titanium aluminide (TiAl) (space group P4/mmm) (CuAu-type (L1_0) structure, tension along [001] under constant 2 GPa triaxial (hydrostatic) tension, other stress components relaxed, stress and strain taken from the hydrostatic reference) was studied in r²SCAN (remark: past the first instability in r2SCAN), where its length of the most stretched Ti–Al bond at 20% tensile strain equals 3.110 Å, its length of the most stretched Ti–Al bond at 22.5% tensile strain equals 3.148 Å, its length of the most stretched Ti–Al bond at 25% tensile strain equals 3.187 Å, its length of the most stretched Ti–Al bond at 27.5% tensile strain equals 3.226 Å, its length of the most stretched Ti–Al bond at 30% tensile strain equals 3.266 Å and its length of the most stretched Ti–Al bond at 32.5% tensile strain equals 3.306 Å.